Computed values

At the HISS level, interstitial F atom in the vicinity of the a-HfO2/a-InGa3Zn2O8 interface (site in a-InGa3Zn2O8 at 5.4 Å from interface no. 1, bound to 1 Ga in the +1 state and to 2 Zn in the -1 state) (remark: one site in one model; a metastable level in HSE06; the glass itself may hold the carrier; includes a wider rearrangement of the stack; involves a charge at which the stack's own anions bond to each other; the defect moves or rebonds away from this site; the same calculation in HSE06 missed its lab check) shows a (+1/0) charge transition level above the VBM of amorphous InGa3Zn2O8 of 3.17 eV.